Simulation summary

| compound | space group | case | method | remark | result |
|---|---|---|---|---|---|
| AgIn2AsS2 | I-4m2 | interstitial H, in the growth that favours it most | r2SCAN+rVV10 with HSE06 band edges | - | formation energy with Fermi level in mid gap 0.91 eV |
| (010) AlFeO$_5$P surface | P2$_1$/c, monoclinic | top layer O, then AlO$_2$, from the bulk band edges | HSE | - | electron affinity 3.23 eV |
| nickel (Ni) | Fm$\bar{3}$m, cubic | migration of the N interstitial, fcc | r²SCAN | - | migration barrier (in all three dimensions) 1.25 eV |
| AlB2-type manganese diboride | - | dilute solid solution of copper | r²SCAN | it replaces Mn; with a chemical potential of -0.86 eV for the replaced atom | heat of solution from its element 1.68 eV |
| (010) GaS$_2$ surface | P$\bar{1}$, triclinic | top layer S, then S and 2 Ga | r2SCAN+rVV10 | - | cleavage energy 18.5 meV/Å²; tensile surface stress averaged over directions 0.2 N/m |
| Ba2La2Co4O11 | Pmmm | - | r²SCAN | - | net moment 0.00 μB per atom |
| lithium cuprate (Li$_2$CuO$_2$) | C2/m, monoclinic | (20$\bar{1}$) surface, top layer Li, then O, from the bulk band edges | r²SCAN | - | electron affinity 1.89 eV |
| dysprosium oxyfluoride (DyOF) | R$\bar{3}$m, rhombohedral | interstitial H atom (H$_\text{i}$), under the most favorable growth conditions for the defect | r2SCAN with HSE06 band edges | - | formation energy with Fermi level in mid gap 1.59 eV |
| (10$\bar{1}$1) CrGa surface | R$\bar{3}$m, rhombohedral | top layer Cr$_2$Ga, then 3 Cr and, on the other side, top layer Cr, then 2 Ga | r²SCAN | - | mean surface energy 1.33 J/m²; mean tensile surface stress averaged over directions 1.1 N/m |
| (112) O$_8$TiZr$_3$ surface | I$\bar{4}$2m, tetragonal | top layer 2 O, then O and, on the other side, top layer O, then O and 2 O | r²SCAN | - | mean surface energy 1.27 J/m²; mean tensile surface stress averaged over directions 4.3 N/m |
| (001) Al$_3$Co$_2$Mn surface | P4/mmm, tetragonal | top layer Al, then Co | r²SCAN | - | work function 3.61 eV |
| alpha-silicon nitride | - | B-on-N substitution (B$_\text{N}$), under growth conditions most conducive to the defect, on the 2a site at (0, 0, 0.29) | r2SCAN with HSE06 band edges | - | formation energy with Fermi level at valence band top (charge +2) 1.56 eV; formation energy with Fermi level at valence band top (charge +1) 1.67 eV; formation energy with Fermi level at valence band top (charge 0) 2.41 eV; formation energy with Fermi level at valence band top (charge -1) 6.32 eV; formation energy with Fermi level at valence band top (charge -2) 11.35 eV |
| YScO3 | Ibca | N on O's site, site 16f at 0.12 0.11 0.16 | HSE | - | emission width at 300 K (electron capture at charge 0) 0.67 eV |
| silicon carbide (SiC) | F$\bar{4}$3m, cubic | migration of the F interstitial, 3C, -1 charge state | r²SCAN | At the lowest form or the saddle a carrier is only weakly bound, and spreads over much of the supercell; At the highest saddle the closed shell isn't the lowest electronic state | migration barrier (in all three dimensions) 2.77 eV |
| BaSr3O4 | Cmmm | interstitial H | HSE | - | transition level above valence band (+1/-1) 3.15 eV; transition level below conduction band (+1/-1) 1.02 eV |
| Pd2HfIn | Fm-3m | (110) surface, ending in Pd2HfIn over Pd2HfIn | r²SCAN | - | outer atoms move out from slab middle (Pd) -0.12 Å; outer atoms move out from slab middle (Hf) -0.07 Å; outer atoms move out from slab middle (In) 0.14 Å |